Formula & Symmetry & Case & Method & Remark & Substitution energy [eV] \\
\hline
IrTiSi & No. 62 & Sn-on-Ir substitution (Sn$_\text{Ir}$), 1 in every 8 substituted & PET-OMat-S (machine-learned potential) & - & 3.19 \\
PbCO$_{2}$Cl & No. 12 & I-on-Cl substitution (I$_\text{Cl}$), 1 in every 8 substituted & DFT (PBEsol) & - & 0.89 \\
Mg$_{6}$S$_{5}$Se & No. 12 & As-on-Se substitution (As$_\text{Se}$), 1 in every 6 substituted & HSE06 hybrid DFT & - & 3.05 \\
stannite Cu2ZnGeS4 & I-42m & Si substituting for Cu, 1 in 10 & HSE06 hybrid DFT & doubtful: it includes the strain energy of another functional's geometry & 4.00 \\
BaNb7O9 & P4/mmm & Ga substituting for Nb (site 3 of 3), 1 in 14 & DFT (PBEsol) & - & 2.18 \\
L12 Co$_{3}$Ta & No. 221 & Sn-on-Co substitution (Sn$_\text{Co}$), 1 in every 24 substituted & DFT-LDA & doubtful: it includes the strain energy of another functional's geometry & 1.30 \\
Nb4Sn3 & I4/mmm & Al substituting for Sn (14-fold site), 1 in 15 & HSE06 hybrid DFT & doubtful & -0.35 \\
SbFeO$_{2}$F$_{2}$ & No. 15 & Ti-on-Sb substitution (Ti$_\text{Sb}$), 1 in every 6 substituted & r2SCAN+rVV10 & doubtful: it includes the strain energy of another functional's geometry & -3.45 \\
Pd$_{4}$Sr$_{2}$PSb$_{3}$ & No. 115 & Te-on-P substitution (Te$_\text{P}$), 1 in every 4 substituted & DFT (PBEsol) & - & -0.34 \\
beta-Ti3Au & Pm-3n & Na substituting for Au, 1 in 8 & PET-OMat-S (machine-learned potential) & - & 4.54 \\
calcium nickel nitride & No. 131 & Cu-on-Ni substitution (Cu$_\text{Ni}$), 1 in every 8 substituted & r2SCAN meta-GGA & - & 0.43 \\
SnMg$_{7}$ & No. 139 & Al-on-Sn substitution (Al$_\text{Sn}$), 1 in every 9 substituted & DFT-LDA & doubtful: it includes the strain energy of another functional's geometry & 0.64 \\